DFT results

Compound; Space group; Case; Theory; Remark; Result
orthorhombic ZrTaNb2N4; Pmm2; -; DFT (PBEsol); -; density of states within about 0.2 eV of the Fermi energy 0.341 states/eV per atom
monoclinic Zr2Mo5CrN8; P2/m; +3.6% biaxial (001) strain at constant perpendicular cell length; DFT (PBEsol); doubtful; total magnetic moment per atom 0.1 Bohr magnetons per atom
orthorhombic Ag3CuIn4; Pmm2; (001)-plane biaxial strain: +0.75%; DFT (PBE); -; average volume per atom 21 Å³/atom
trigonal RbNaCO3; P3m1; -; HSE06@PBE; -; theoretical bandgap 4.7 eV